Simulation summary

formula & space group & functional & mean longitudinal polar phonon [meV] \\
\hline
tribarium tungstate (Ba$_{3}$WO$_{6}$) & C2/m & r2SCAN meta-GGA & 57 \\